{"compound": "lanthanum rhodium platinum silicide (La2RhPt3Si4)", "space_group": "P-4m2", "method": "PET-OMAD-S (machine-learned potential)", "bulk elastic modulus [GPa]": 145}
{"compound": "CrNi2 intermetallic", "space_group": "I4/mmm", "system": "(001) facet, 16.0 Å film", "method": "HISS", "electron work function [eV]": 4.20}
{"compound": "ordered In0.5Ga0.5Se", "space_group": "P-6m2", "system": "substitutional Sn on the Ga site (next to 1 In and 3 Se), 1 in 12", "method": "r²SCAN+D3(BJ)", "a-axis lattice constant [Å]": 3.912, "c-axis lattice parameter [Å]": 32.96, "average distance from the dopant site to its 4 nearest neighbors [Å]": 2.774, "volume change per atom [%]": 1.328}
{"compound": "NbMoO4", "space_group": "I-4m2", "system": "(100) surface, 6.0 Å film", "method": "GGA-PBEsol", "electron work function [eV]": 4.26}